Simulation summary

orthorhombic ordered Na0.5Li0.5VO2 (Amm2) by r²SCAN+U => net magnetic moment μ 0.00 μB per atom
cubic Cu4FeLiO8 (F-43m) by r2SCAN => net magnetic moment μ 0.21 μB per atom
hexagonal ISbTe (P6_3mc) by r²SCAN+rVV10 => net magnetic moment μ 0.00 μB per atom
orthorhombic ClEuO2Pb (Cmcm) by r²SCAN+rVV10 => net magnetic moment μ 1.20 μB per atom
Na2CdHfF8 (I-4) by r2SCAN => net magnetic moment μ 0.00 μB per atom
Ce2RhPt4Si3 (P4/nmm) by r2SCAN (remark: the magnetic order is undecided) => net magnetic moment μ 0.06 μB per atom
TiCl3 (P-1) by r²SCAN+U (remark: the magnetic order is undecided) => net magnetic moment μ 0.00 μB per atom
orthorhombic Na3NpO4 (Fmmm) by PBE => net magnetic moment μ 0.25 μB per atom
Fe4Co3Ga (R-3m) by PBE => net magnetic moment μ 1.80 μB per atom
trigonal AsN2Th2 (P-3m1) by r2SCAN => net magnetic moment μ 0.10 μB per atom
tetragonal Ba2Cu2LaO8Ta (P4/mmm) by r2SCAN => net magnetic moment μ 0.00 μB per atom
rhombohedral NiO3Tc (R-3) by r²SCAN+U (remark: the magnetic order is undecided) => net magnetic moment μ 0.00 μB per atom
monoclinic Ba4Cl3I2N (C2) by r²SCAN+rVV10 => net magnetic moment μ 0.00 μB per atom
hexagonal B2Co3PTa3 (P-6) by r2SCAN => net magnetic moment μ 0.00 μB per atom
Eu2BN2Br (R-3m) by r2SCAN (remark: the magnetic order is undecided) => net magnetic moment μ 2.33 μB per atom
tetragonal BCu2GaS4 (I-42m) by HSE06 => net magnetic moment μ 0.00 μB per atom